- orthorhombic CuCo2O3 in Immm: r2SCAN formation energy from the elements -0.9 eV per atom
- trigonal SnMo2O8 in P-3m1: HSE06 formation energy from the elements -1.8 eV per atom
- rhombohedral As2S9 in R32: r²SCAN+rVV10 formation energy from the elements 0.0 eV per atom
- orthorhombic Ba2SiO4: r2SCAN formation energy from the elements -3.3 eV per atom [experiment: formation enthalpy -2287.8 kJ/mol (298 K)]
- orthorhombic BaCe4O6 in Cmcm: r2SCAN formation energy from the elements -3.3 eV per atom
- LiIn5Se8 in F-43m: r²SCAN+rVV10 formation energy from the elements -0.8 eV per atom
- hexagonal MgS in P6_3/mmc: HSE06 formation energy from the elements -1.6 eV per atom [experiment: MgS (Fm-3m): formation enthalpy -346 kJ/mol, or -1.793 eV/atom (298.15 K)]
- monoclinic Zn38PtGeTe40 in Pm: r²SCAN+rVV10 formation energy from the elements -0.5 eV per atom
- tetragonal LiAlTiO4 in P4_122: r2SCAN formation energy from the elements -3.1 eV per atom
- tetragonal Mn3P in I-4: r2SCAN formation energy from the elements -0.4 eV per atom
- rhombohedral WTeSe in R3m: r²SCAN+rVV10 formation energy from the elements -0.3 eV per atom
- α-Cu3(AsO4)2 in P2_1/c: r2SCAN formation energy from the elements -1.1 eV per atom [experiment: formation enthalpy -1522.6 kJ/mol (298 K)]
- Zr3SbO8 in P1: r2SCAN formation energy from the elements -3.1 eV per atom
- rhombohedral SrCa3Hf4O12 in R3: r2SCAN formation energy from the elements -3.6 eV per atom
- monoclinic NaScSnO4 in P2_1/c: r2SCAN formation energy from the elements -2.6 eV per atom
- orthorhombic Sc2HfS4 in Cmmm: PBEsol formation energy from the elements -1.9 eV per atom